Simulation summary

| compound | case | theory | remark | result |
|---|---|---|---|---|
| amorphous oxide of Ga and Zn in the atomic ratio 2:1 | O atom (neighbours Ga at 1.83 Å (which has 4 O), Ga at 1.85 Å (4 O), Zn at 1.98 Å (4 O)), defect-free quenched configuration #6, spectral broadening 1 eV, measured ZnO peak used as the energy calibration standard | r²SCAN with half a core hole | not checked against measurements; a learned potential made the glass | peak cross-section of the O K-edge absorption (1st of 2 peaks) 1.21 Mb; peak cross-section of the O K-edge absorption (2nd of 2 peaks) 0.60 Mb |
| amorphous oxide of In and Zn in the atomic ratio 2:1 | O atom (neighbours Zn at 2.07 Å (which has 4 O), In at 2.12 Å (4 O), In at 2.17 Å (6 O), In at 2.24 Å (6 O)), defect-free quenched configuration #1, spectral broadening 1 eV, measured ZnO peak used as the energy calibration standard | r²SCAN with half a core hole | not checked against measurements; a learned potential made the glass | peak cross-section of the O K-edge absorption (1st of 3 peaks) 0.99 Mb; peak cross-section of the O K-edge absorption (2nd of 3 peaks) 1.14 Mb; peak cross-section of the O K-edge absorption (3rd of 3 peaks) 0.42 Mb |
| non-crystalline In–Ga–Zn oxide with [In]:[Ga]:[Zn] = 2:3:1 | O atom (neighbours Ga at 1.82 Å (which has 4 O), Ga at 1.88 Å (4 O), In at 2.23 Å (6 O); 1.76 Å from the defect) at an O vacancy (charge +2; the missing O was bonded to 1 In and 2 Ga; nearest metals Ga at 1.9 Å, Ga at 2.3 Å, In at 2.5 Å, In at 3.0 Å and Ga at 3.2 Å), broadened by 1 eV, energy scale aligned to the experimental peak of ZnO | LAK with a full core hole on r²SCAN geometries | not checked against measurements; a learned potential made the glass | peak cross-section of the O K-edge absorption (1st of 4 peaks) 1.31 Mb; peak cross-section of the O K-edge absorption (2nd of 4 peaks) 0.65 Mb; peak cross-section of the O K-edge absorption (3rd of 4 peaks) 0.59 Mb; peak cross-section of the O K-edge absorption (4th of 4 peaks) 0.36 Mb |
| amorphous In-Zn oxide (In:Zn = 1:3) | O atom (neighbours Zn at 1.88 Å (which has 3 O), Zn at 1.95 Å (4 O), In at 2.10 Å (5 O)), defect-free, quenched sample 6, 1 eV broadening, energy scale calibrated to ZnO's measured peak | LAK with a full core hole on r²SCAN geometries | not checked against measurements; a learned potential made the glass | peak cross-section of the O K-edge absorption (1st of 5 peaks) 0.74 Mb; peak cross-section of the O K-edge absorption (2nd of 5 peaks) 0.81 Mb; peak cross-section of the O K-edge absorption (3rd of 5 peaks) 0.84 Mb; peak cross-section of the O K-edge absorption (4th of 5 peaks) 0.47 Mb; peak cross-section of the O K-edge absorption (5th of 5 peaks) 0.40 Mb |
| amorphous oxide of Ga and Zn in the atomic ratio 1:2 | O atom (neighbours Ga at 1.81 Å (which has 4 O), Ga at 1.83 Å (4 O), Zn at 2.01 Å (4 O)), defect-free quenched configuration #3, spectral broadening 1 eV, measured ZnO peak used as the energy calibration standard | r²SCAN with a full core hole | not checked against measurements; a learned potential made the glass | peak cross-section of the O K-edge absorption (the only peak) 1.15 Mb |
| non-crystalline In–Ga–Zn oxide with [In]:[Ga]:[Zn] = 3:2:1 | O atom (of a hydroxyl; neighbours Ga at 1.87 Å (which has 4 O), In at 2.18 Å (6 O); H at 1.028 Å; 1.03 Å from the defect) at interstitial H (charge +1; as a hydroxyl; nearest metals Ga at 2.3 Å, Zn at 2.5 Å, Ga at 2.7 Å, In at 2.7 Å and Ga at 3.0 Å), broadened by 1 eV, energy scale aligned to the experimental peak of ZnO | r²SCAN with half a core hole | not checked against measurements; a learned potential made the glass | peak cross-section of the O K-edge absorption (1st of 3 peaks) 0.69 Mb; peak cross-section of the O K-edge absorption (2nd of 3 peaks) 1.03 Mb; peak cross-section of the O K-edge absorption (3rd of 3 peaks) 1.54 Mb |
| amorphous oxide of In and Zn in the atomic ratio 1:1 | O atom (neighbours Zn at 1.94 Å (which has 5 O), In at 2.09 Å (5 O), In at 2.19 Å (6 O), In at 2.19 Å (6 O)), defect-free quenched configuration #3, spectral broadening 1 eV, measured ZnO peak used as the energy calibration standard | r²SCAN with a full core hole | not checked against measurements; a learned potential made the glass | peak cross-section of the O K-edge absorption (1st of 2 peaks) 0.99 Mb; peak cross-section of the O K-edge absorption (2nd of 2 peaks) 1.16 Mb |
| non-crystalline In–Ga–Zn oxide with [In]:[Ga]:[Zn] = 2:1:2 | O atom (neighbours Ga at 1.88 Å (which has 4 O), Ga at 1.90 Å (4 O), Zn at 2.04 Å (4 O), In at 2.29 Å (5 O)), defect-free quenched configuration #5, spectral broadening 1 eV, measured ZnO peak used as the energy calibration standard | LAK with a full core hole on r²SCAN geometries | not checked against measurements; a learned potential made the glass | peak cross-section of the O K-edge absorption (1st of 2 peaks) 1.07 Mb; peak cross-section of the O K-edge absorption (2nd of 2 peaks) 0.97 Mb |